Computed values

According to DFT-r2SCAN, Ni₄CeSi (#65) has an electronic density of states at the Fermi level N(EF) of 0.79 per eV per atom.

At the DFT-r2SCAN level, Ca5Ge5Si2 (C2/m) shows an avg. Im ε_inter for λ from 800 to 2500 nm of 19.

According to DFT-r2SCAN, GaCrY₂C (#123) has a λ at the reflectance dip of 420 nm and a reflectivity at the dip of 45 %.

At the DFT-r2SCAN level, Sn₃FeNa₃S₈ (#166) shows a mean Bader atomic volume of sodium of 9.6 Å^3, a mean Bader atomic volume of iron of 10.6 Å^3, a mean Bader atomic volume of tin of 15.8 Å^3 and a mean Bader atomic volume of sulfur of 30.0 Å^3.

At the r2SCAN+U level, NiBi₂SbO₈ (#65) shows an E_f of -1.24 eV per atom.

According to GW (G0W0 from r2SCAN), Sr3Ge2B6O16 (P-1) has a calculated band-gap energy of 8.05 eV.

At the DFT-r2SCAN level, TlPu2F7 (Cmmm) shows a me* along c of 7.2 m0.

According to r2SCAN+rVV10, La₂SrBaSe₄ (#10) has a maximum ρλ over the transport axes of 23.9 ×10⁻¹⁶ Ω m².

At the DFT-r2SCAN level, TaBaS₃ (#194) shows a volume-normalised absorption cross-section of a small spherical particle in water over 400–700 nm of 8.0 μm²/μm³ and a volume-normalised absorption cross-section of a small spherical particle in water over 700–1350 nm of 8.7 μm²/μm³.

According to r2SCAN+rVV10, PuHBr₂ (#194) has a calculated minimum vertical gap between the valence and conduction bands of 0.69 eV and a calculated SOC-corrected band gap of 0.51 eV.

At the DFT-r2SCAN level, GaMnFe₂ (#139) shows a mean Bader charge on iron atoms of -0.05 e, a mean Bader charge on manganese atoms of 0.34 e and a mean Bader charge on gallium atoms of -0.25 e.

According to r2SCAN+U+rVV10, Mn₃NaRb₄Br₁₂ (#229) has a mean Bader atomic volume of rubidium of 29.8 Å^3, a mean Bader atomic volume of sodium of 8.6 Å^3, a mean Bader atomic volume of manganese of 11.4 Å^3 and a mean Bader atomic volume of bromine of 37.3 Å^3.